Simulation summary

Compound  Symmetry  Case  Functional  Remark  Result
rutile GeO2 (001) surface  P42/mnm, No. 136  t_film = 8.7 Å  DFT-PBEsol  -  average distance from each atom to its closest neighbor 1.821 Å; vertical distance between the film's topmost and bottommost nuclei 7.572 Å; shortest nearest-neighbor distance 1.795 Å
NaRuO2  R-3m  -  PW91  -  highest spin magnetic moment among all atomic sites 0.727 μB
LiAg  -  (001) film, about 9 Å thick, with Zn for the outermost Ag  DFT-PBE  -  work function φ 3.23 eV
Pb3S2Se  P-3m1, No. 164  Sb substituting for Pb (next to 6 S), site fraction 1/12  DFT (LDA)  doubtful: it includes the strain energy of another functional's geometry  substitution energy E_sub 1.10 eV
zinc-blende AlP (110) surface  -  t_film = 13.6 Å  DFT-PBE  -  electron affinity χ 4.62 eV
HfSn3S8  Cm, No. 8  Bi substituting for Sn (site 3 of 3), site fraction 1/6  r2SCAN+D3(BJ)-ATM  doubtful: it includes the strain energy of another functional's geometry  substitution energy E_sub 1.49 eV
GeBi2Te4  R-3m, No. 166  nanosheet, 1 monolayer  DFT (LDA)  -  valence band maximum below the vacuum level 5.35 eV
InAlO3  R32, No. 155  neutral vacancy on the In sublattice, 40-atom simulation cell, with respect to the elemental phases  MACE-MPA-0 (machine-learned potential)  -  formation enthalpy 6.35 eV